diffusion of P along the (11-23)[1-100] symmetric tilt GB in hcp Ru | r²SCAN (remark: this method missed its lab check) | diffusion activation energy along [1-100], including any defect formation: 0.95 eV | diffusion activation energy along [11-2-2], including any defect formation: 1.94 eV | minimum activation energy over directions, referenced to bulk diffusion: -2.67 eV | E_a,gb(min) − E_a,bulk + ΔE_seg: -4.38 eV
C diffusion along the coherent interface of Rh(111) with Ru(0001), matched at 1:1 surface cells, rotated by 0°, Ru strained by -0.6% and -0.6% | RPBE (remark: the same calculation in r2SCAN missed its lab check; an idealized interface) | diffusion activation energy along [-101], including any defect formation: 1.47 eV | diffusion activation energy along [1-21], including any defect formation: 1.47 eV | minimum activation energy over directions, referenced to bulk diffusion: -0.07 eV | E_a,gb(min) − E_a,bulk + ΔE_seg: -0.15 eV
interphase-boundary diffusion of Si along coincidence-matched Mo(110)/Ta-terminated WC-prototype TaN(0001), matched at 15:14 surface cells, rotated by 0.4°, TaN strained by 1.4% and -0.7% | RPBE (remark: the same calculation in r2SCAN missed its lab check; an idealized interface) | diffusion activation energy along [-111], including any defect formation: 3.93 eV | diffusion activation energy along [1-12], including any defect formation: 3.75 eV
C diffusion along the Σ19 (331)[1-10] symmetric tilt grain boundary in fcc Cu | r²SCAN (remark: this method missed its lab check) | diffusion activation energy along [1-10], including any defect formation: 0.39 eV | diffusion activation energy along [11-6], including any defect formation: 1.54 eV | minimum activation energy over directions, referenced to bulk diffusion: -0.76 eV | E_a,gb(min) − E_a,bulk + ΔE_seg: -1.71 eV